Relaxed structures from a DFT study of an N vacancy near the interface of Si3N4 on the polar faces of Al0.25Ga0.75N

They can include metastable forms and reference structures, such as a clean host or a free molecule. Learned potentials proposed many of the starting structures, and made any amorphous part.

A periodic cell (Al20Ga55H21N145Si50, charge +1), relaxed in r2SCAN:
291
Lattice="11.4786 0 0 -0.4415 11.4701 0 -0.3003 -0.2072 23.7841" pbc="T T T"
H 7.265 10.325 0.017
N 10.196 1.204 0.476
N 0.038 6.635 0.55
N 9.178 4.414 0.691
N 6.989 1.986 0.787
N 3.829 2.721 0.836
N 0.743 3.532 0.85
N 6.084 5.033 0.768
N 10.56 9.681 0.821
N 4.302 11.083 0.776
N 8.304 7.375 0.924
N 5.241 8.045 0.907
N 2.121 8.897 0.851
N 1.633 0.422 0.953
N 3.088 5.816 0.996
N 7.465 10.427 1.002
Ga 8.744 2.499 1.23
Al 0.399 1.684 1.35
Ga 10.14 7.857 1.329
Al 9.246 10.973 1.301
Ga 6.533 0.282 1.414
Ga 3.361 0.898 1.428
Ga 5.685 3.194 1.389
Ga 10.951 4.889 1.412
Ga 7.83 5.574 1.437
Ga 1.77 7.055 1.387
Al 0.836 10.193 1.406
Ga 2.573 4.093 1.457
Al 4.764 6.276 1.45
Ga 6.984 8.638 1.532
Ga 3.902 9.335 1.487
N 8.79 2.514 3.249
N 9.226 10.939 3.225
N 0.355 1.76 3.271
N 10.965 4.866 3.348
N 10.1 7.844 3.302
N 0.86 10.08 3.321
N 6.527 0.206 3.365
N 3.492 0.955 3.38
N 5.66 3.322 3.353
N 2.574 4.052 3.409
N 7.822 5.546 3.365
N 4.824 6.331 3.376
N 1.712 7.112 3.416
N 6.945 8.615 3.445
N 3.895 9.32 3.417
Ga 1.686 0.45 3.904
Ga 10.095 1.241 3.933
Ga 6.995 2.013 3.917
Ga 9.191 4.282 3.935
Al 3.041 5.825 3.903
Ga 10.546 9.659 3.914
Ga 3.905 2.751 3.982
Ga 0.806 3.518 3.954
Al 6.084 5.054 3.966
Ga 8.322 7.341 3.96
Al 5.216 8.08 4.007
Al 2.138 8.869 3.987
Ga 7.455 10.436 3.957
Ga 4.346 11.146 4.024
Ga -0.055 6.629 4.066
N 3 5.837 5.842
N 1.7 0.459 5.884
N 10.101 1.219 5.891
N 6.984 1.952 5.894
N 3.895 2.75 5.927
N 0.782 3.542 5.915
N 9.234 4.283 5.892
N 6.107 5.036 5.853
N 8.344 7.346 5.9
N 5.198 8.127 5.89
N 2.181 8.874 5.893
N 10.549 9.644 5.87
N 7.428 10.451 5.913
N 4.376 11.134 5.978
Al 6.551 0.21 6.528
Ga 8.746 2.467 6.514
Ga 5.67 3.252 6.534
Ga 2.578 4.042 6.53
Ga 7.866 5.551 6.497
Ga 4.798 6.317 6.518
Al 1.864 7.148 6.51
Ga 10.12 7.865 6.489
Ga 6.984 8.646 6.502
Al 3.921 9.384 6.525
Ga 9.21 10.907 6.542
Ga 3.459 0.963 6.563
Ga 0.389 1.713 6.56
Al 10.931 4.654 6.551
Ga 0.834 10.155 6.552
N 6.542 0.21 8.431
N 10.993 4.79 8.401
N 7.826 5.547 8.426
N 1.723 7.089 8.358
N 10.121 7.891 8.429
N 6.953 8.619 8.441
N 3.927 9.324 8.409
N 3.426 0.997 8.523
N 0.42 1.697 8.525
N 8.762 2.495 8.451
N 5.635 3.278 8.489
N 2.615 4.001 8.482
N 4.829 6.311 8.471
N 0.851 10.188 8.516
N 9.218 10.904 8.489
Ga 9.186 4.303 9.037
Ga -0.038 6.598 9.025
Ga 8.319 7.351 9.005
Al 5.229 8.087 9.033
Ga 10.09 1.226 9.116
Ga 6.981 1.991 9.099
Al 3.906 2.748 9.11
Ga 0.855 3.504 9.145
Al 6.108 5.025 9.056
Ga 3.031 5.801 9.098
Ga 2.16 8.866 9.12
Ga 7.432 10.403 9.089
Ga 4.316 11.133 9.072
Al 1.724 0.45 9.174
Ga 10.566 9.688 9.187
N 9.201 4.308 10.949
N 6.133 4.997 10.944
N -0.01 6.635 10.937
N 8.354 7.378 10.91
N 5.216 8.083 10.913
N 3.907 2.76 11.004
N 2.968 5.838 11.033
N 7.434 10.407 11.045
N 4.267 11.045 11.007
N 1.688 0.447 11.091
N 10.072 1.289 11.054
N 7.043 1.978 11.064
N 0.821 3.491 11.129
N 2.184 8.8 11.075
N 10.563 9.746 11.198
Ga 10.972 4.862 11.535
Ga 6.468 0.164 11.598
Al 8.791 2.573 11.584
Ga 5.673 3.224 11.642
Ga 7.865 5.619 11.586
Ga 4.79 6.27 11.562
Ga 10.104 7.895 11.605
Ga 6.99 8.591 11.563
Al 3.935 9.264 11.613
Ga 3.476 0.963 11.719
Al 0.355 1.699 11.66
Al 1.675 7.066 11.68
Ga 2.611 4.052 11.792
Ga 9.133 11.019 11.765
Ga 0.948 10.112 11.876
H 0.233 1.505 13.235
H 3.692 1.113 13.291
N 6.098 0.014 13.427
N 8.949 2.945 13.386
N 6.984 8.279 13.446
N 10.799 5.2 13.453
N 8.08 5.77 13.495
N 5.011 6.11 13.455
N 1.397 7.151 13.546
N 9.996 7.816 13.493
N 4.061 8.694 13.554
N 5.58 3.141 13.73
N 2.955 4.278 13.659
N 9.029 -0.007 13.801
N 1.574 9.83 13.812
H 6.552 3.395 13.946
H -0.012 4.534 13.878
Si 9.152 4.565 13.939
Si 8.399 7.416 14.01
Si 5.492 7.619 14.046
H 4.263 9.628 13.951
Si -0.209 6.841 14.121
Si 4.558 4.658 14.218
H 0.448 2.651 14.302
Si 2.386 8.343 14.319
H 9.328 10.97 14.358
Si 5.619 1.347 14.463
Si 6.963 11.182 14.488
Si 8.848 1.722 14.569
N 0.554 3.393 15.005
Si 2.175 3.901 15.125
Si 0.898 10.606 15.109
N 7.272 1.385 15.15
N 1.53 0.808 15.377
N 10.672 10.65 15.531
N 9.206 4.321 15.605
N 3.375 2.742 15.71
N 8.467 7.858 15.714
N 4.665 0.47 15.774
N 10.101 1.838 15.77
N 5.691 7.657 15.756
N 6.592 10.178 15.791
N 4.712 4.84 15.948
N -0.381 6.793 15.871
Si 10.62 3.46 16.034
N 2.81 8.048 16.005
Si -0.096 0.809 16.139
Si 3.026 1.182 16.146
H 9.04 5.112 16.213
N 1.952 5.257 16.248
Si 7.039 8.589 16.3
N 1.285 10.021 16.748
Si 4.542 3.35 16.845
Si 9.807 7.585 16.753
Si 4.373 7.931 16.75
Si 5.272 10.866 16.783
H 6.433 2.076 16.935
Si 0.503 5.754 17.01
Si 3.444 5.399 17.057
Si -0.366 10.198 17.152
N 4.246 9.578 17.387
N 11.077 4.212 17.474
Si 2.51 9.168 17.455
N 5.702 2.373 17.588
H 6.811 6.046 17.699
N 2.595 1.356 17.794
N 10.3 8.917 17.796
N -0.143 0.316 17.863
N 9.4 6.434 17.945
N 6.855 0.123 18.036
N 4.055 6.706 17.956
N 7.085 8.768 18.012
N 3.494 4.01 18.059
H 2.032 0.621 18.196
N 0.608 6.749 18.447
H 8.752 2.141 18.5
Si 7.929 5.993 18.654
Si 7.374 10.362 18.739
Si 2.669 2.738 18.797
Si 10.065 3.888 18.914
Si 5.921 1.281 19.015
N 9.645 2.207 18.983
N 8.357 4.431 19.204
Si 10.568 6.514 19.229
N 2.108 8.854 19.193
Si 10.362 0.685 19.277
N 8.98 10.672 19.365
Si 10.112 9.298 19.5
Si 6.502 8.127 19.576
Si 4.274 6.283 19.679
N 4.98 -0.058 19.816
N 1.296 3.032 19.83
Si 1.607 7.273 19.798
N 10.93 4.981 19.942
N 3.806 2.31 19.988
N 5.427 4.909 20.027
N 2.565 5.864 20.137
N 7.5 6.865 20.108
N 4.894 7.928 20.13
N 6.399 2.481 20.24
N 9.903 7.773 20.177
N 6.641 9.756 20.178
Si 7.112 4.049 20.3
N 2.141 0.324 20.371
Si 1.717 10.069 20.438
Si 1.127 4.659 20.475
N -0.027 9.892 20.457
Si 4.894 3.376 20.615
Si 3.774 0.748 20.654
Si 4.783 9.74 20.66
Si 1.125 1.601 20.913
N 10.986 0.941 21.001
H -0.389 10.703 20.975
Si 8.695 7.379 21.326
N 0.708 7.376 21.426
H 0.166 8.24 21.382
N 3.138 9.881 21.534
Si 7.262 10.097 21.775
N 8.367 0.287 22.015
N 7.348 4.328 22.043
N 0.778 4.835 22.194
N 9.548 6.036 22.227
N 8.209 8.75 22.187
H 7.558 0.838 22.329
N 4.07 0.947 22.336
N 4.504 3.655 22.274
N 5.532 10.151 22.268
Si 9.805 1.262 22.366
N 1.661 2.3 22.406
N 10.105 3.042 22.386
H 5.469 6.153 22.399
Si -0.162 6.248 22.5
Si 8.959 4.412 22.693
Si 5.762 4.76 22.793
Si 4.048 10.831 22.807
Si 3.419 2.419 22.896
Si 0.365 3.357 22.903
H 1.89 8.653 23.612
H 10.203 9.444 23.58
H 7.953 7.331 23.695
H 4.971 7.895 23.669

A periodic cell (Al20Ga55H21N145Si50, charge -1), relaxed in r2SCAN:
291
Lattice="11.4786 0 0 -0.4415 11.4701 0 -0.3003 -0.2072 23.7841" pbc="T T T"
H 7.303 10.321 0.028
N 0.087 6.837 0.329
N 10.193 1.241 0.49
N 9.184 4.434 0.652
N 7.008 2.004 0.812
N 3.827 2.741 0.848
N 0.724 3.579 0.834
N 6.099 5.039 0.782
N 2.15 8.968 0.822
N 10.564 9.755 0.796
N 4.314 11.106 0.784
N 3.105 5.812 0.932
N 8.291 7.374 0.891
N 5.246 8.053 0.924
N 1.627 0.472 0.973
N 7.476 10.433 1.016
Ga 10.13 7.914 1.225
Ga 8.763 2.551 1.263
Ga 1.805 7.096 1.27
Al 9.251 11.009 1.331
Ga 6.55 0.295 1.433
Al 0.395 1.745 1.382
Ga 5.689 3.203 1.414
Ga 10.976 5.074 1.377
Al 0.839 10.232 1.414
Ga 3.36 0.921 1.454
Ga 2.54 4.12 1.475
Ga 7.866 5.57 1.467
Al 4.761 6.274 1.462
Ga 3.915 9.355 1.508
Ga 6.997 8.635 1.554
N 10.085 7.874 3.211
N 9.232 10.947 3.247
N 0.354 1.792 3.307
N 8.808 2.541 3.284
N 1.722 7.118 3.315
N 0.861 10.088 3.318
N 6.531 0.202 3.38
N 3.492 0.959 3.4
N 5.66 3.319 3.373
N 2.55 4.055 3.427
N 7.84 5.532 3.393
N 4.808 6.32 3.385
Ga -0.101 6.402 3.393
N 3.893 9.315 3.43
N 6.955 8.599 3.462
Ga 1.678 0.45 3.928
Ga 7.003 2.011 3.945
Al 2.998 5.835 3.923
Ga 10.555 9.623 3.929
Ga 10.1 1.245 3.976
Ga 3.897 2.761 4.005
Al 6.083 5.056 3.989
Ga 8.369 7.331 3.983
Al 5.217 8.069 4.019
Al 2.112 8.838 3.98
Ga 7.462 10.425 3.976
Ga 4.342 11.139 4.042
Ga 0.823 3.502 4.139
Ga 9.185 4.279 4.109
N 10.989 4.905 4.448
N 1.705 0.406 5.904
N 10.091 1.18 5.933
N 6.953 1.899 5.916
N 3.904 2.73 5.948
N 6.061 5.032 5.875
N 2.917 5.832 5.861
N 8.402 7.311 5.922
N 5.2 8.102 5.901
N 2.171 8.832 5.889
N 10.544 9.607 5.881
N 7.419 10.418 5.93
N 4.36 11.1 5.994
N 0.856 3.382 6.09
N 9.075 4.178 6.059
Al 10.916 4.633 6.362
Al 6.533 0.165 6.541
Ga 5.671 3.233 6.547
Ga 7.827 5.543 6.542
Ga 4.729 6.305 6.52
Al 1.672 7.12 6.517
Ga 10.31 7.727 6.497
Ga 7.018 8.594 6.5
Al 3.897 9.339 6.523
Ga 0.829 10.106 6.547
Ga 9.216 10.849 6.548
Ga 3.451 0.941 6.572
Ga 0.391 1.629 6.631
Ga 8.706 2.393 6.584
Ga 2.585 4.016 6.583
N 10.982 4.765 8.341
N 6.528 0.182 8.449
N 1.721 7.072 8.399
N 6.942 8.597 8.447
N 3.915 9.302 8.417
N 3.418 0.977 8.542
N 8.744 2.442 8.518
N 5.629 3.257 8.511
N 2.624 3.987 8.533
N 7.801 5.543 8.473
N 4.811 6.292 8.482
N 10.106 7.888 8.483
N 0.848 10.165 8.53
N 9.208 10.875 8.505
N 0.408 1.644 8.593
Ga 9.195 4.286 8.993
Ga -0.059 6.561 9.002
Ga 8.324 7.344 9.008
Al 5.22 8.065 9.025
Ga 10.079 1.185 9.146
Ga 6.965 1.963 9.12
Al 3.899 2.729 9.126
Ga 0.825 3.495 9.1
Al 6.092 5.011 9.065
Ga 3.015 5.796 9.108
Ga 2.148 8.834 9.121
Ga 7.425 10.375 9.085
Ga 4.303 11.105 9.071
Al 1.721 0.417 9.198
Ga 10.558 9.652 9.185
N 9.193 4.291 10.935
N -0.019 6.613 10.939
N 8.339 7.365 10.924
N 5.207 8.067 10.915
N 3.901 2.738 11.025
N 6.117 4.98 10.959
N 4.259 11.025 11.016
N 1.693 0.43 11.123
N 10.065 1.265 11.086
N 7.029 1.956 11.088
N 0.811 3.477 11.122
N 2.962 5.826 11.052
N 2.176 8.785 11.087
N 7.428 10.389 11.051
N 10.559 9.733 11.215
Ga 10.961 4.844 11.516
Ga 6.462 0.141 11.597
Al 8.783 2.561 11.574
Ga 5.665 3.211 11.646
Ga 7.862 5.601 11.566
Ga 4.779 6.257 11.562
Ga 10.097 7.876 11.586
Ga 6.98 8.575 11.558
Al 3.924 9.244 11.606
Ga 3.48 0.945 11.728
Al 0.351 1.692 11.655
Al 1.661 7.05 11.672
Ga 2.594 4.038 11.778
Ga 9.13 10.995 11.767
Ga 0.937 10.094 11.874
H 0.24 1.523 13.238
H 3.761 1.116 13.31
N 6.087 -0.014 13.427
N 8.935 2.939 13.382
N 10.785 5.193 13.445
N 6.972 8.275 13.448
N 8.067 5.763 13.489
N 5 6.104 13.46
N 1.387 7.145 13.545
N 9.984 7.81 13.485
N 4.052 8.684 13.555
N 5.57 3.136 13.734
N 2.947 4.266 13.654
N 9.016 -0.012 13.809
N 1.571 9.825 13.816
H -0.023 4.529 13.865
Si 9.14 4.559 13.927
H 4.257 9.621 13.943
H 6.542 3.385 13.953
Si 8.388 7.407 13.997
Si 5.484 7.613 14.042
Si -0.224 6.835 14.103
Si 4.549 4.649 14.21
H 0.437 2.652 14.283
Si 2.376 8.337 14.312
Si 5.587 1.331 14.437
H 9.316 10.967 14.364
Si 6.952 11.18 14.486
Si 8.829 1.716 14.56
N 0.545 3.385 15
N 7.249 1.382 15.137
Si 2.167 3.894 15.115
Si 0.892 10.607 15.102
N 1.524 0.809 15.371
N 10.667 10.654 15.525
N 9.192 4.317 15.597
N 3.365 2.736 15.707
N 8.459 7.858 15.705
N 4.652 0.462 15.771
N 10.086 1.835 15.763
N 5.686 7.656 15.753
N 6.588 10.179 15.793
N 4.705 4.835 15.941
N -0.394 6.79 15.852
Si 10.607 3.457 16.019
N 2.803 8.05 16.002
Si -0.104 0.814 16.129
Si 3.02 1.176 16.144
H 9.038 5.115 16.199
N 1.948 5.254 16.235
Si 7.033 8.59 16.293
Si 9.802 7.588 16.738
Si 4.367 7.931 16.743
N 1.281 10.03 16.741
Si 4.534 3.346 16.834
Si 5.268 10.868 16.777
H 6.419 2.067 16.921
Si 3.439 5.395 17.049
Si 0.493 5.753 16.983
Si -0.369 10.207 17.145
Si 2.51 9.178 17.439
N 4.244 9.58 17.377
N 11.069 4.213 17.454
N 5.694 2.372 17.577
H 6.817 6.046 17.673
N 2.595 1.349 17.792
N 10.29 8.926 17.779
N -0.147 0.324 17.856
N 9.399 6.44 17.933
N 4.055 6.704 17.943
N 6.845 0.13 18.031
N 3.487 4.004 18.046
N 7.08 8.776 18.006
H 2.031 0.617 18.197
N 0.606 6.762 18.4
H 8.738 2.149 18.519
Si 7.927 5.998 18.638
Si 7.365 10.37 18.734
Si 2.669 2.733 18.792
Si 10.06 3.899 18.898
Si 5.908 1.288 19.011
N 9.646 2.217 18.973
N 8.353 4.436 19.191
Si 10.576 6.531 19.212
N 2.115 8.867 19.166
Si 10.362 0.697 19.277
N 8.972 10.686 19.354
Si 10.1 9.309 19.483
Si 6.493 8.136 19.569
Si 4.274 6.281 19.667
Si 1.618 7.275 19.736
N 4.972 -0.05 19.814
N 1.292 3.03 19.813
N 10.941 4.994 19.904
N 3.81 2.313 19.982
N 5.419 4.91 20.01
N 2.567 5.86 20.089
N 7.485 6.867 20.086
N 4.886 7.933 20.12
N 6.397 2.488 20.228
N 9.881 7.787 20.15
N 6.633 9.766 20.172
Si 7.106 4.059 20.293
N 2.137 0.332 20.372
Si 1.13 4.661 20.45
N -0.031 9.904 20.427
Si 1.718 10.074 20.423
Si 4.892 3.381 20.619
Si 3.769 0.755 20.661
Si 4.776 9.749 20.66
Si 1.122 1.612 20.918
H -0.389 10.719 20.944
N 10.985 0.943 21
N 0.715 7.38 21.293
Si 8.684 7.376 21.307
H 0.189 8.253 21.279
N 3.134 9.892 21.528
Si 7.258 10.103 21.773
N 8.371 0.29 22.028
N 7.339 4.333 22.028
N 0.775 4.856 22.15
N 9.537 6.027 22.152
N 8.195 8.75 22.162
N 4.063 0.959 22.339
N 4.509 3.659 22.274
N 5.526 10.162 22.261
H 7.571 0.827 22.388
Si 9.807 1.279 22.387
N 1.663 2.326 22.397
N 10.107 3.054 22.358
H 5.468 6.147 22.403
Si -0.158 6.294 22.404
Si 8.957 4.421 22.674
Si 5.768 4.759 22.813
Si 4.05 10.846 22.82
Si 3.414 2.434 22.912
Si 0.36 3.392 22.898
H 1.927 8.775 23.585
H 10.24 9.555 23.556
H 7.881 7.289 23.665
H 4.976 7.899 23.687

A periodic cell (Al20Ga55H21N145Si50, charge +1), relaxed in HSE06:
291
Lattice="11.4786 0 0 -0.4415 11.4701 0 -0.3003 -0.2072 23.7841" pbc="T T T"
H 7.285 10.324 0.017
N 10.193 1.208 0.474
N 0.032 6.638 0.543
N 9.174 4.417 0.686
N 6.987 1.988 0.806
N 3.825 2.723 0.831
N 0.741 3.534 0.845
N 6.08 5.035 0.763
N 10.557 9.685 0.831
N 4.3 11.081 0.768
N 8.302 7.378 0.924
N 5.238 8.047 0.913
N 2.115 8.901 0.858
N 1.631 0.424 0.968
N 3.083 5.819 1.019
N 7.465 10.427 1.004
Ga 8.743 2.502 1.231
Ga 10.136 7.861 1.331
Al 9.245 10.977 1.309
Ga 6.532 0.279 1.413
Ga 3.362 0.899 1.426
Al 0.397 1.686 1.351
Ga 5.681 3.199 1.388
Ga 10.948 4.89 1.404
Ga 7.825 5.578 1.433
Ga 1.763 7.059 1.387
Al 0.832 10.197 1.419
Ga 2.57 4.091 1.457
Al 4.761 6.276 1.455
Ga 6.982 8.639 1.536
Ga 3.897 9.336 1.488
N 8.789 2.517 3.25
N 9.223 10.941 3.232
N 0.351 1.764 3.273
N 10.96 4.869 3.342
N 10.095 7.845 3.305
N 0.856 10.082 3.33
N 6.524 0.206 3.365
N 3.492 0.958 3.378
N 5.656 3.324 3.353
N 2.569 4.052 3.41
N 7.819 5.548 3.362
N 4.824 6.333 3.38
N 1.704 7.116 3.417
N 6.943 8.617 3.448
N 3.892 9.323 3.418
Ga 1.685 0.455 3.901
Ga 10.092 1.245 3.933
Ga 6.992 2.014 3.912
Ga 9.188 4.285 3.933
Al 3.037 5.827 3.894
Ga 10.542 9.659 3.917
Ga 3.902 2.754 3.982
Ga 0.8 3.524 3.952
Al 6.083 5.055 3.966
Ga 8.317 7.342 3.961
Al 5.212 8.083 4.008
Al 2.136 8.868 3.989
Ga 7.449 10.438 3.959
Ga 4.343 11.148 4.025
Ga -0.059 6.629 4.058
N 2.997 5.838 5.838
N 1.697 0.461 5.882
N 10.098 1.222 5.891
N 6.98 1.954 5.891
N 3.891 2.752 5.927
N 0.777 3.544 5.914
N 9.231 4.285 5.891
N 6.106 5.037 5.854
N 8.339 7.348 5.902
N 5.194 8.128 5.891
N 2.177 8.875 5.894
N 10.544 9.646 5.872
N 7.425 10.452 5.915
N 4.372 11.136 5.978
Al 6.548 0.212 6.528
Ga 8.741 2.469 6.512
Ga 5.665 3.252 6.532
Ga 2.574 4.045 6.526
Ga 7.863 5.553 6.497
Ga 4.794 6.317 6.513
Al 1.865 7.149 6.508
Ga 10.107 7.875 6.496
Ga 6.978 8.648 6.502
Al 3.919 9.384 6.524
Ga 0.831 10.157 6.549
Ga 9.206 10.911 6.542
Ga 3.455 0.966 6.562
Ga 0.386 1.715 6.557
Al 10.927 4.654 6.551
N 6.539 0.211 8.431
N 8.758 2.496 8.449
N 10.988 4.79 8.4
N 7.823 5.547 8.426
N 1.719 7.09 8.356
N 10.116 7.892 8.431
N 6.949 8.621 8.441
N 3.923 9.325 8.408
N 3.423 0.997 8.521
N 0.415 1.698 8.521
N 5.631 3.279 8.486
N 2.61 4.004 8.479
N 4.824 6.311 8.467
N 0.846 10.188 8.513
N 9.213 10.905 8.489
Ga 9.182 4.302 9.036
Ga -0.041 6.599 9.022
Ga 8.313 7.351 9.007
Al 5.225 8.086 9.03
Ga 10.086 1.227 9.113
Ga 6.977 1.993 9.097
Al 3.901 2.751 9.107
Ga 0.853 3.503 9.14
Al 6.103 5.026 9.055
Ga 3.028 5.802 9.096
Ga 2.157 8.867 9.115
Ga 7.426 10.405 9.089
Ga 4.313 11.133 9.069
Al 1.719 0.451 9.169
Ga 10.562 9.689 9.187
N 9.198 4.309 10.947
N 6.128 4.996 10.943
N -0.016 6.635 10.934
N 8.349 7.377 10.91
N 5.212 8.08 10.912
N 10.067 1.289 11.049
N 3.902 2.762 11.001
N 2.963 5.839 11.031
N 7.43 10.407 11.046
N 4.265 11.043 11.004
N 1.683 0.445 11.083
N 7.038 1.978 11.06
N 0.819 3.494 11.121
N 2.178 8.8 11.069
N 10.557 9.746 11.197
Ga 10.969 4.861 11.533
Ga 6.464 0.165 11.599
Al 0.352 1.701 11.648
Al 8.786 2.574 11.581
Ga 5.668 3.224 11.637
Ga 7.861 5.618 11.583
Ga 4.784 6.268 11.562
Ga 10.098 7.895 11.605
Ga 6.985 8.59 11.563
Al 3.929 9.26 11.605
Ga 3.471 0.961 11.709
Al 1.668 7.068 11.678
Ga 2.606 4.053 11.788
Ga 9.128 11.022 11.762
Ga 0.942 10.112 11.871
H 0.239 1.504 13.224
H 3.679 1.111 13.286
N 6.098 0.03 13.429
N 8.946 2.945 13.381
N 6.976 8.27 13.445
N 10.798 5.198 13.451
N 8.079 5.766 13.491
N 5.009 6.101 13.454
N 1.386 7.157 13.543
N 9.987 7.809 13.491
N 4.053 8.687 13.55
N 5.572 3.138 13.733
N 2.948 4.281 13.658
N 9.024 0.003 13.804
N 1.568 9.832 13.809
H 6.542 3.395 13.947
H -0.017 4.533 13.88
Si 9.154 4.564 13.931
H 4.259 9.618 13.944
Si 8.391 7.408 14.009
Si 5.485 7.612 14.043
Si -0.219 6.839 14.118
Si 4.548 4.652 14.22
H 0.454 2.65 14.312
Si 2.378 8.347 14.314
H 9.322 10.983 14.361
Si 5.621 1.357 14.468
Si 6.959 11.196 14.491
Si 8.849 1.728 14.569
N 0.555 3.396 15.009
Si 2.174 3.91 15.129
Si 0.898 10.609 15.108
N 7.272 1.392 15.154
N 1.531 0.809 15.379
N 10.674 10.658 15.528
N 9.206 4.319 15.596
N 3.371 2.751 15.708
N 8.459 7.856 15.712
N 4.664 0.484 15.772
N 10.106 1.842 15.765
N 5.685 7.66 15.751
N 6.587 10.184 15.788
N 4.698 4.843 15.949
N -0.391 6.791 15.866
Si 10.619 3.463 16.029
N 2.805 8.052 16.002
Si -0.092 0.813 16.137
Si 3.026 1.19 16.145
H 9.036 5.106 16.206
N 1.942 5.26 16.253
Si 7.031 8.594 16.292
Si 9.801 7.585 16.749
Si 4.369 7.937 16.746
N 1.28 10.024 16.744
Si 4.531 3.353 16.847
Si 5.268 10.873 16.779
H 6.416 2.07 16.935
Si 0.487 5.756 17.008
Si 3.434 5.404 17.057
Si -0.369 10.202 17.147
Si 2.506 9.168 17.445
N 4.238 9.584 17.374
N 11.066 4.22 17.471
N 5.687 2.371 17.585
H 6.806 6.056 17.701
N 2.588 1.368 17.789
N 10.294 8.919 17.787
N -0.145 0.317 17.858
N 9.398 6.435 17.944
N 6.839 0.129 18.034
N 4.047 6.713 17.952
N 7.077 8.776 18.006
N 3.492 4.017 18.063
H 2.027 0.633 18.19
N 0.6 6.754 18.441
H 8.747 2.151 18.518
Si 7.928 6 18.654
Si 7.364 10.369 18.731
Si 2.671 2.741 18.799
Si 10.061 3.898 18.91
Si 5.902 1.289 19.013
N 9.65 2.216 18.976
N 8.355 4.438 19.207
Si 10.565 6.521 19.228
N 2.106 8.854 19.183
Si 10.362 0.69 19.272
N 8.974 10.679 19.352
Si 10.105 9.305 19.485
Si 6.497 8.132 19.568
Si 4.269 6.289 19.672
N 4.978 -0.056 19.814
N 1.3 3.041 19.832
Si 1.599 7.275 19.786
N 10.931 4.988 19.938
N 3.812 2.304 19.982
N 5.421 4.917 20.035
N 2.559 5.872 20.13
N 7.494 6.87 20.104
N 4.891 7.935 20.12
N 6.394 2.493 20.231
N 9.894 7.782 20.171
N 6.637 9.76 20.171
Si 7.102 4.063 20.297
N 2.135 0.329 20.362
N -0.029 9.897 20.436
Si 1.714 10.072 20.422
Si 1.126 4.669 20.471
Si 4.891 3.377 20.613
Si 3.768 0.741 20.654
Si 4.781 9.748 20.651
Si 1.124 1.609 20.908
N 10.985 0.945 20.998
H -0.388 10.707 20.954
Si 8.687 7.384 21.32
N 0.692 7.373 21.405
H 0.145 8.232 21.351
N 3.137 9.896 21.518
Si 7.26 10.097 21.767
N 8.371 0.282 22.019
N 7.343 4.332 22.04
N 0.772 4.838 22.19
N 9.541 6.039 22.22
N 8.197 8.748 22.184
H 7.561 0.837 22.311
N 4.061 0.947 22.334
N 4.501 3.653 22.27
N 5.529 10.155 22.256
Si 9.807 1.261 22.367
N 1.657 2.303 22.403
N 10.102 3.042 22.388
H 5.456 6.151 22.397
Si -0.173 6.247 22.488
Si 8.954 4.414 22.69
Si 5.756 4.76 22.787
Si 4.047 10.833 22.798
Si 3.414 2.42 22.891
Si 0.36 3.358 22.898
H 1.878 8.668 23.621
H 10.206 9.455 23.592
H 7.954 7.34 23.698
H 4.968 7.89 23.678
